With GGA-PBEsol, we obtain for MgAl$_{2}$GeO$_{6}$ (C2/c) (remark: doubtful) a hole conductivity effective mass (directional harmonic mean) of 1.502 m_e.
With r²SCAN, we obtain for NaHClBr (Cm) a hole conductivity effective mass (directional harmonic mean) of 1.875 m_e.
Calculations on Na3LiBe4Sb4 (I4mm) with r²SCAN yield a hole conductivity effective mass (directional harmonic mean) of 0.258 m_e and an excess enthalpy over a mechanical mixture of P4/nmm NaBeSb and P4/nmm LiBeSb of 9.213 meV per atom.
With r²SCAN, we obtain for V2MoWO10 (P-4) (remark: doubtful) a hole conductivity effective mass (directional harmonic mean) of 2.141 m_e, a maximum spin magnetic moment on a single atom of 0.937 Bohr magnetons and a median photon energy of the optical transitions of 5.801 eV.
Calculations on CdZn4S3Te2 (Imm2) with HISS+SOC (remark: doubtful) yield a hole conductivity effective mass (directional harmonic mean) of 0.517 m_e.
Calculations on Cs$_{2}$GeBr$_{4}$ClI (I4mm) with r²SCAN yield a hole conductivity effective mass (directional harmonic mean) of 0.968 m_e, a Voigt–Reuss–Hill shear modulus of 6.17 GPa, a Hill-averaged Young's modulus of 15.59 GPa, a single-crystal elastic constant C11 of 19.60 GPa, a single-crystal elastic constant C12 of 4.95 GPa and a single-crystal elastic constant C13 of 8.61 GPa.
With vdW-DF2, we obtain for ordered WSe$_{0.5}$Te$_{1.5}$ (P2$_{1}$/m) a hole conductivity effective mass (directional harmonic mean) of 1.355 m_e.
Calculations on K2CuIrH6 (P-3m1) with r²SCAN (remark: doubtful) yield a hole conductivity effective mass (directional harmonic mean) of 2.055 m_e.
With r²SCAN+D4, we obtain for SrIn$_{2}$I$_{4}$ (C2/m) a hole conductivity effective mass (directional harmonic mean) of 1.075 m_e.
With rVV10, we obtain for an atomically thin sheet of bismuth(III) telluride (Bi$_{2}$Te$_{3}$) (R3m) (1 layer) a hole conductivity effective mass (directional harmonic mean) of 0.555 m_e.
With rVV10, we obtain for ScAsS$_{3}$ (P2$_{1}$/m) a hole conductivity effective mass (directional harmonic mean) of 0.660 m_e, a Voigt–Reuss–Hill shear modulus of 19.14 GPa, a Hill-averaged Young's modulus of 49.21 GPa, an ω$_{max}$(Γ) of the simulation cell of 340.2 cm-1 and an isotropic Poisson ratio (VRH) of 0.285.
Calculations on ordered Na$_{0.25}$Li$_{0.75}$N$_{3}$ (C2/m) with r²SCAN+D3(BJ) yield a hole conductivity effective mass (directional harmonic mean) of 1.954 m_e.
Calculations on Mg$_{2}$GeSiO$_{6}$ (P2$_{1}$/c) with r²SCAN yield a hole conductivity effective mass (directional harmonic mean) of 1.571 m_e.
With LDA, we obtain for Ag2Zn2InGaS6 (P1) (remark: doubtful) a hole conductivity effective mass (directional harmonic mean) of 1.007 m_e.
With OFR2, we obtain for SnC5Si2 (I-4) a hole conductivity effective mass (directional harmonic mean) of 0.431 m_e.
Calculations on WMo2Se3Te3 (Cm) with rev-vdW-DF2 yield a hole conductivity effective mass (directional harmonic mean) of 1.215 m_e.
With SOGGA, we obtain for Sr$_{2}$ScO$_{3}$F (P4/nmm) a hole conductivity effective mass (directional harmonic mean) of 1.662 m_e.
Calculations on an atomically thin sheet of ordered MoS$_{0.6}$Se$_{1.4}$ (Cm) (1 layer) with r²SCAN+D3(BJ) yield a hole conductivity effective mass (directional harmonic mean) of 0.594 m_e.
Calculations on CsRbH$_{2}$Cl$_{4}$ (I422) with LDA (remark: doubtful) yield a hole conductivity effective mass (directional harmonic mean) of 1.514 m_e.
Calculations on InSc$_{2}$AlO$_{6}$ (Cm) with mBJ (remark: doubtful) yield a hole conductivity effective mass (directional harmonic mean) of 4.211 m_e.
Calculations on CuAuAl2Se4 (I-4) with WC yield a hole conductivity effective mass (directional harmonic mean) of 0.270 m_e and an ω$_{max}$(Γ) of the simulation cell of 368.9 cm-1.
Calculations on BaSr$_{2}$CaZr$_{2}$Ti$_{2}$O$_{12}$ (R3m) with r²SCAN yield a hole conductivity effective mass (directional harmonic mean) of 1.396 m_e.
With BEEF-vdW, we obtain for CaMg$_{5}$P$_{4}$ (P$\bar{3}$m1) a hole conductivity effective mass (directional harmonic mean) of 0.348 m_e.
With HSE, we obtain for Mg3HgSe4 (Cm) a hole conductivity effective mass (directional harmonic mean) of 0.352 m_e.